DFT results

ZnSnTe<sub>3</sub> (zinc tin telluride) (space group R3m), (11-20) slab, t<sub>film</sub> = 4.2 Å by GGA-PBEsol → mean distance to the nearest neighbour 2.742 Å, distance between the film's outermost nuclei 2.493 Å, shortest distance between two atoms 2.675 Å
(001)-oriented orthorhombic BW surface, t<sub>film</sub> = 7.8 Å by GGA-PBE → work function 4.60 eV